Simulation summary

hybrid DFT (HSE06) gives a defect pair of Si on the As site and In on the Ga site (SiAs–InGa) in zinc blende gallium(III) arsenide (remark: In_Ga–Si_As(0) may not be converged) a net spin moment at charge 0 of 1 Bohr magnetons. DFT (r2SCAN) predicts that the (11-20) surface of Ba3V2O3S4 [P63] (ending in Ba over S, from the bulk band edges) has a conduction band minimum below the vacuum level of 2.42 eV. r2SCAN with HSE06 band edges predicts that a N self-interstitial (N_i) in BaSiN2 [Cmce, No. 64] has a N_unpaired (q = +2) of 1, a N_unpaired (q = 0) of 1, a N_unpaired (q = -1) of 0.00 and a N_unpaired (q = -2) of 1. DFT (r2SCAN) predicts that the random-alloy phase of Pb0.067Zn0.933S [F-43m, No. 216] (remark: The cell didn't keep the structure that is given, since its atoms moved up to 1.1 Å from their sites, so its values are those of a distorted form) has a mean Zn–S bond distance in the given structure of 2.34 angstrom and a mean Pb–S bond distance in the given structure of 2.78 angstrom. DFT (r2SCAN) gives the (111) surface of GaY3N [Pm-3m, No. 221] (half a plane of N termination above Y3Ga) a direction-averaged surface stress (tensile positive) of 0.6 N/m. DFT (r2SCAN) predicts that the (010) surface of zirconium fluoride (ZrF4) [P21/c, No. 14] (2 F termination above ZrF, from the bulk band edges) has a conduction band minimum below the vacuum level of 4.94 eV. DFT (r2SCAN) gives a self-trapped hole (STH) in hexagonal barium monoaluminate [P63, No. 173] a polaron binding energy of 0.84 eV, a level energy relative to the VBM (E − E_VBM) of 2.19 eV and a lattice distortion energy of 1.35 eV. r2SCAN with HSE06 band edges predicts that Ga on the Ti site (GaTi) in KTP-type RTP (site 4a at 0.25 0.76 0.82) has a ZPL (e⁻ capture at q = 0) of 3.49 eV, a relaxation energy E_rel (electron capture, initial charge 0) of 1.65 eV, an average phonon energy ⟨ħω⟩ for electron trapping at a defect of charge 0 of 68 meV, a Huang–Rhys factor (lower bound) for electron capture in the 0 charge state of 24.2, a classical barrier for nonradiative electron capture in the 0 charge state of 0.51 eV and an emission peak energy for radiative electron capture in charge state 0 of 1.84 eV. DFT (r2SCAN) predicts that the (100) surface of Ba3RuO7 [P4/mbm] (ending in Ba over O) has a vacuum work function of 4.53 eV. r2SCAN with HSE06 band edges gives N on the O site (NO) in PdBaTeO6 [P312, No. 149] a zero-phonon line (ZPL) for hole capture at q = -1 of 2.56 eV, a relaxation energy E_rel (hole capture, initial charge -1) of 0.71 eV, a ⟨ħω⟩ (h⁺ capture, initial q = -1) of 52 meV, a lower bound to the Huang-Rhys S factor for hole capture at a centre in charge state -1 of 13.6, a classical barrier ΔEb for non-radiative hole capture in the -1 charge state of 1.19 eV and a peak emission energy Eem for hole capture at charge -1 (if radiative) of 1.84 eV. DFT (r2SCAN) gives the (010) surface of Ti5MoC6 [C2/m] (ending in Ti2C2 over TiMoC2) a surface energy of 3.59 J m⁻². DD-RSH-CAM predicts that Zn on the Cu site (ZnCu) in cuprous nitride (Cu3N) [Pm-3m, No. 221] has an ε(+1/0) − Ev of 1.26 eV and an Ec − ε(+1/0) of 0.02 eV. r2SCAN+rVV10 predicts that the (010) surface of Cs2Au2SnS4 [Fddd] (ending in 2 S over Cs2Au2Sn) has an occupied surface-state energy relative to the VBM of 0.35 eV and a direction-averaged surface stress (tensile positive) of -0.1 N/m. DFT (r2SCAN) gives copper dissolved at low concentration in Ti4C3N [Pm-3m, No. 221] (remark: it replaces N) a ΔH_soln (at solute saturation) of 2.60 eV, a misfit volume ΔV of 10.7 Å³ per solute atom and an E_bind of the solute with its most strongly bound neighboring vacancy of -0.90 eV. r2SCAN with HSE06 band edges predicts that a Mg self-interstitial (Mg_i) in ZnMg3O4 [Cmmm, No. 65] (remark: further charges may be stable) has a N_unpaired (q = +2) of 0.00 and a N_unpaired (q = +1) of 1. r2SCAN with HSE06 band edges predicts that Mg on Al's site in AlN [P42/mnm] (remark: further charges may be stable) has a N_unpaired (q = 0) of 1 and a N_unpaired (q = -1) of 0.00.